Computed values

When Na₂USiO₆ in I4₁/acd is calculated with r2SCAN, the dNN(Si–O) is 1.63 Å, the dNN(U–O) is 1.86 Å and the dNN(Na–O) is 2.30 Å.

We ran r²SCAN+rVV10 on barium scandium tin selenide (Ba₂ScSnSe₅) in Cmc2₁ and found that its N(EF) including spin-orbit coupling is 0.33 per eV per atom.

We ran r2SCAN on Pb₈Zn(BO₃)₆ in R3̄ and found that its band-gap shift per unit pressure is -109 meV/GPa, its calculated band gap volume deformation potential is 5.20 eV, its calculated rate of change of the minimum vertical gap with the natural logarithm of volume is 4.33 eV and its modulus of hydrostatic compression is 47.5 GPa.

We ran r2SCAN on Hf3NiGe3 in C2/m and found that its density of states at the Fermi energy is 0.42 per eV per atom.

We ran r2SCAN on antiperovskite Ce₃AlN in Pm3̄m and found that its intraband plasma frequency is 2.51 eV, its square root of the mean-square Fermi velocity is 2.04 ×10⁵ m/s, its ρλ is 24.0 ×10⁻¹⁶ Ω m² and its spin polarisation of the current is -76 %.

We ran r2SCAN on Cs2SrNpO6 in Fm-3m and found that its dNN(Np–O) is 1.99 Å, its dNN(Sr–O) is 2.53 Å and its dNN(Cs–O) is 3.21 Å.

We ran r2SCAN on the Y-Ir compound Y₃Ir₂ in R3̄c and found that its density of states at the Fermi energy is 0.50 per eV per atom.

When K₂Cu(CO₃)₂ in Fdd2 is calculated with HSE06, the magnitude of the largest Cu magnetic moment within atomic spheres is 0.74 μ_B.

We ran r2SCAN on the Mg-Hf-Co compound Mg₂HfCo₉ in R3̄m and found that its mean atoms-in-molecules (AIM) charge on Mg is 1.58 e, its mean atoms-in-molecules (AIM) charge on Hf is 1.66 e and its mean atoms-in-molecules (AIM) charge on Co is -0.54 e.

We ran r2SCAN on the Mn-Ru-Al compound Mn₂RuAl in F4̄3m and found that its occupation n_3d per Mn atom is 5.6, its occupied Mn 3d band center relative to the Fermi level is -3.16 eV, its occupation n_4d per Ru atom is 7.6, its occupied Ru 4d band center relative to the Fermi level is -2.64 eV, its occupation n_3p per Al atom is 2.6 and its occupied Al 3p band center relative to the Fermi level is -3.62 eV.

We ran r2SCAN on Cr₂AsN in Pmmn and found that its Fermi-level DOS projected onto Cr 3d orbitals (per eV per Cr atom) is 0.24, its Fermi-level DOS projected onto As 4s orbitals (per eV per As atom) is 0.005, its Fermi-level DOS projected onto As 4p orbitals (per eV per As atom) is 0.057 and its Fermi-level DOS projected onto N 2p orbitals (per eV per N atom) is 0.032.

We ran r²SCAN+U on magnesium nickel cobalt oxide (MgNiCo₃O₈) in R3̄m and found that its hole effective density of states (Nv) at room temperature is 2.3e+20 cm^-3, its separation of the two highest valence bands in the VBM spin channel is 0.29 eV and its depth of the opposite-spin valence-band top below the VBM is 0.29 eV.

When Sr(SH)Cl in C2/m is calculated with HSE06, the calculated Eg^dir is 5.12 eV and the calculated Eg (with SOC) is 5.06 eV.

When Y2Ru2In in Immm is calculated with r2SCAN, the volume-normalised absorption cross-section of a small spherical particle in water over 400–700 nm is 15 μm²/μm³ and the volume-normalised absorption cross-section of a small spherical particle in water over 700–1350 nm is 4.9 μm²/μm³.

When iron aluminum bromide (FeAlBr₆) in Cm is calculated with r²SCAN+U+rVV10, the main component Vzz of the EFG tensor at Fe is 8.93 ×10²¹ V/m², the electric field gradient asymmetry η at the iron nucleus is 0.93, the main component Vzz of the EFG tensor at Al is -2.94 ×10²¹ V/m², the electric field gradient asymmetry η at the aluminum nucleus is 0.82, the absolute value of the nuclear quadrupole coupling constant of aluminum is 10.4 MHz and the highest ν_NQR(Al) is 2.84 MHz.

We ran r2SCAN on TiV2PdN in P4/mmm and found that its absolute value of the nuclear quadrupole coupling constant of vanadium is 8.69 MHz, its highest ν_NQR(V) is 1.86 MHz, its main component Vzz of the EFG tensor at N is 0.56 ×10²¹ V/m², its electric field gradient asymmetry η at the nitrogen nucleus is 0.57, its absolute value of the nuclear quadrupole coupling constant of nitrogen is 0.276 MHz and its highest ν_NQR(N) is 0.246 MHz.